Simulation summary

bismuth antimonide (Fm-3m) was studied in LDA, where its G_VRH equals 26.25 GPa, its Hill-averaged Young's modulus equals 68.65 GPa and its structural energy difference relative to the P21/m form equals 33.93 meV/atom.
Within SevenNet-0 (machine-learned potential), Sb2TeSe (R-3m) (remark: doubtful: it relaxed to a cell whose proportions differ from the given one's by over 8%) is found to have a G_VRH of 8.87 GPa, a Hill-averaged Young's modulus of 25.11 GPa, a C11 of 62.94 GPa, a C12 of 37.32 GPa, a C13 of 49.03 GPa and a C33 of 51.96 GPa.